Calculated properties

WC gives a sheet of SnSe (remark: doubtful) an ionization potential of 6.2 eV.
DFT-r2SCAN predicts that a sheet of In3GaSe3S (remark: doubtful) has an ionization potential of 6.2 eV.
DFT-r2SCAN predicts that a sheet of AlOCl has an ionization potential of 8.3 eV.
DFT-HSE06 predicts that an isolated sheet of CrSBr (+2.4% in-plane uniaxial strain perpendicular to the shortest lattice vector, other dimensions fixed) has an ionization potential of 7.1 eV.
HSE06@PBE gives an isolated sheet of GeSb2SeTe3 (in-plane strain: +1%, biaxial) (remark: doubtful) an ionization potential of 4.8 eV.
DFT-HSE06 predicts that an isolated sheet of W2S3Se (uniaxial strain of +0.5% in the sheet plane, transverse to the shortest primitive vector) (remark: doubtful) has an ionization potential of 5.7 eV.
PBE+D3(BJ) gives a sheet of LuInAsCl (remark: doubtful) an ionization potential of 4.9 eV.
DFT-PBE predicts that an isolated sheet of Bi2ScSbSe2Te4 (remark: doubtful) has an ionization potential of 5.4 eV.
HSE06@PBE gives an isolated sheet of Pb2Si4As3P3 (in the Si4Ge2As3P3 lattice) (remark: doubtful) an ionization potential of 5.3 eV.
DFT-PBE predicts that an isolated sheet of GeSb2Se4 (uniaxial strain of -1% in the sheet plane, transverse to the shortest primitive vector) (remark: doubtful) has an ionization potential of 4.8 eV.
DFT-HSE06 gives an isolated sheet of GaSb3Te6 (remark: doubtful: the step to a band edge, which was taken from another method's bands, may not hold here) an ionization potential of 5.2 eV.
DFT-HSE06 gives an isolated sheet of CoBr2 (in-plane strain: +3%, biaxial) an ionization potential of 7.3 eV.
PBE0@PBE gives a sheet of Sn3SO6 an ionization potential of 6.6 eV.
HSE06@PBE predicts that an isolated sheet of CdCl2 has an ionization potential of 9.0 eV.
DFT-PBE gives an isolated sheet of Bi4S3Se3 an ionization potential of 6.2 eV.
DFT-PBE predicts that a sheet of Ga2SeS (+3% biaxial strain in its plane) (remark: doubtful) has an ionization potential of 5.8 eV.
HSE06@PBE predicts that a sheet of SnSSe (+2% biaxial strain in its plane) (remark: doubtful) has an ionization potential of 7.0 eV.
DFT-PBEsol gives a sheet of BiSbTe3 (+1.5% biaxial strain in its plane) an ionization potential of 5.3 eV.
DFT-r2SCAN gives a sheet of TiS2 an ionization potential of 6.1 eV.
DFT-PBE predicts that an isolated sheet of WMoSe4 (in-plane strain: -1%, biaxial) has an ionization potential of 5.2 eV.
DFT-PBE gives an isolated sheet of Sb2S3 (in-plane strain: +0.8%, biaxial) an ionization potential of 5.7 eV.
PBE0@PBE gives an isolated sheet of PtPdS4 an ionization potential of 7.2 eV.
HSE06@PBE predicts that an isolated sheet of HfSn2S4Se2 (in-plane strain: +2.4%, biaxial) (remark: doubtful) has an ionization potential of 7.0 eV.
PBEsol+D3(BJ) predicts that a sheet of Bi2S3 has an ionization potential of 6.3 eV.